DFT results

r2SCAN fit to orders gives chalcopyrite CuFeS₂ (transition: Néel) a mean-field T_N from exchange constants fitted to magnetic orderings of 1463 K and a Weiss temperature θ from a fit to spin-configuration energies of -1741 K. r2SCAN+U fit to orders, mean field predicts that CoF₃ in C2/c (transition: Néel) has a mean-field T_N from exchange constants fitted to magnetic orderings of 522 K. r2SCAN fit to orders predicts that MgMnS2 in Pbcn (transition: Néel) has a mean-field T_N from exchange constants fitted to magnetic orderings of 365 K, a Weiss temperature θ from a fit to spin-configuration energies of -455 K, a magnon bandwidth from energy mapping of 40 meV and a magnon velocity v_m by energy-mapping analysis of 18.0 km s⁻¹. r2SCAN fit to orders, mean field gives CoS in F4̄3m (transition: Néel) a mean-field T_N from exchange constants fitted to magnetic orderings of 538 K. r2SCAN+U fit to orders predicts that F₁₂Li₃Mn₂Ni in I4₁md (transition: Néel) has a mean-field T_N from exchange constants fitted to magnetic orderings of 62 K, a Weiss temperature θ from a fit to spin-configuration energies of -18 K, a magnon bandwidth from energy mapping of 19 meV and a magnon velocity v_m by energy-mapping analysis of 0.9 km s⁻¹. r2SCAN+U+rVV10 fit to orders, mean field predicts that NiInCl3 in I4/mcm (transition: Néel) has a mean-field T_N from exchange constants fitted to magnetic orderings of 523 K. r2SCAN+U fit to orders, mean field predicts that Cl₄MgMn in Fdd2 (transition: Néel) has a mean-field T_N from exchange constants fitted to magnetic orderings of 52 K. r2SCAN+U fit to orders gives FeMnO₃ in Cc (transition: Néel) a mean-field T_N from exchange constants fitted to magnetic orderings of 660 K, a Weiss temperature θ from a fit to spin-configuration energies of -700 K, a magnon bandwidth from energy mapping of 84 meV and a magnon velocity v_m by energy-mapping analysis of 5.3 km s⁻¹. r2SCAN+U fit to orders, mean field predicts that F₇FeTc in P1̄ (transition: Néel) has a mean-field T_N from exchange constants fitted to magnetic orderings of 313 K. r2SCAN+U fit to orders, mean field predicts that CoTiO3 in R3c (transition: Néel) has a mean-field T_N from exchange constants fitted to magnetic orderings of 40 K. r2SCAN+U fit to orders, mean field predicts that MnFe(BO3)(CO3) in P2/c (transition: Néel) has a mean-field T_N from exchange constants fitted to magnetic orderings of 307 K. r2SCAN+U fit to orders predicts that Fe₂O₅V in P4₁22 (transition: Néel) has a mean-field T_N from exchange constants fitted to magnetic orderings of 412 K, a Weiss temperature θ from a fit to spin-configuration energies of -163 K, a magnon bandwidth from energy mapping of 59 meV and a magnon velocity v_m by energy-mapping analysis of 15.0 km s⁻¹. r2SCAN+U fit to orders gives F₄FeRb in P4/mbm (transition: Néel) a mean-field T_N from exchange constants fitted to magnetic orderings of 357 K, a Weiss temperature θ from a fit to spin-configuration energies of -371 K, a magnon bandwidth from energy mapping of 37 meV and a magnon velocity v_m by energy-mapping analysis of 14.8 km s⁻¹. r2SCAN+U fit to orders predicts that NaLa3Fe2O9 in P3c1 (transition: Néel) has a mean-field T_N from exchange constants fitted to magnetic orderings of 752 K, a Weiss temperature θ from a fit to spin-configuration energies of 668 K and a magnon bandwidth from energy mapping of 247 meV. r2SCAN+rVV10 fit to orders, mean field predicts that Br₃CrCs in Cmcm has a mean-field T_N from exchange constants fitted to magnetic orderings of 250 K. r2SCAN+U fit to orders, mean field predicts that Cl₂Mn in P4₂/mnm (transition: Néel) has a mean-field T_N from exchange constants fitted to magnetic orderings of 122 K. r2SCAN+U fit to orders, mean field gives AlCrO₃ in R32 (transition: Néel) a mean-field T_N from exchange constants fitted to magnetic orderings of 168 K. r2SCAN+U fit to orders, mean field gives NiTeO4 in P21/c (transition: Néel) a mean-field T_N from exchange constants fitted to magnetic orderings of 65 K. r2SCAN+U fit to orders, mean field gives BaNiO₆PoSr in I4̄ (transition: Néel) a mean-field T_N from exchange constants fitted to magnetic orderings of 179 K. r2SCAN+U fit to orders, mean field predicts that FeF3 in P6322 (transition: Néel) has a mean-field T_N from exchange constants fitted to magnetic orderings of 458 K. r2SCAN+U fit to orders predicts that Sr2CoCrO5 in Ima2 (transition: Néel) has a mean-field T_N from exchange constants fitted to magnetic orderings of 429 K, a Weiss temperature θ from a fit to spin-configuration energies of -479 K, a magnon bandwidth from energy mapping of 74 meV and a magnon velocity v_m by energy-mapping analysis of 21.1 km s⁻¹. r2SCAN fit to orders, mean field gives CsNaFe2O4 in P21 (transition: Néel) a mean-field T_N from exchange constants fitted to magnetic orderings of 1885 K. r2SCAN+U fit to orders gives double perovskite FeO₆SbSr₂ in P2₁/c (transition: Néel) a mean-field T_N from exchange constants fitted to magnetic orderings of 780 K, a Weiss temperature θ from a fit to spin-configuration energies of -880 K, a magnon bandwidth from energy mapping of 82 meV and a magnon velocity v_m by energy-mapping analysis of 32.7 km s⁻¹. r2SCAN+U fit to orders, mean field gives BaFe₂O₄ in P6̄2c (transition: Néel) a mean-field T_N from exchange constants fitted to magnetic orderings of 1408 K.